We ran PBEsol on the (100) surface of FeRh2Ge (I4/mmm) (4.0 Å film) and found that its work function is 4.73 eV.